Simulation summary

When germanium monoselenide in Imm2 is calculated with r2SCAN+rVV10, the distance to the next valence band is 0.55 eV.
We ran DFT-r2SCAN on Na3Li3Al2F12 in Ia-3d and found that its distance to the next valence band is 0.00 eV.
When Cs2Ga2O(BO3)2 in P21/c is calculated with DFT-r2SCAN, the distance to the next valence band is 0.00 eV.
We ran DFT-r2SCAN on Na2LiAlH6 in Fm-3m and found that its distance to the next valence band is 2.29 eV.